{"compound": "MnPt2Se6", "space_group": "C2/m", "method": "r2SCAN meta-GGA", "shear modulus [GPa]": 16, "Young's modulus [GPa]": 40}
{"compound": "Mn2Sc2O7", "space_group": "Fd-3m", "method": "r2SCAN+U", "shear modulus [GPa]": 132, "Young's modulus [GPa]": 332}
{"compound": "LiZrGa", "space_group": "P4/nmm", "method": "r2SCAN meta-GGA", "shear modulus [GPa]": 33, "Young's modulus [GPa]": 85}
{"compound": "irarsite (IrAsS)", "space_group": "P213", "method": "r2SCAN meta-GGA", "shear modulus [GPa]": 123, "Young's modulus [GPa]": 301}
{"compound": "MgMnTi2O6", "space_group": "R3", "method": "r2SCAN+U", "shear modulus [GPa]": 83, "Young's modulus [GPa]": 215}
{"compound": "MoO3 (molybdenum trioxide)", "space_group": "R3m", "method": "r2SCAN meta-GGA", "shear modulus [GPa]": 27, "Young's modulus [GPa]": 74}
{"compound": "Sc5Sb3S", "space_group": "P63/mcm", "method": "r2SCAN meta-GGA", "shear modulus [GPa]": 53, "Young's modulus [GPa]": 132}
{"compound": "Ruddlesden–Popper Cs2PbBr4", "method": "r2SCAN+rVV10", "shear modulus [GPa]": 6, "Young's modulus [GPa]": 17}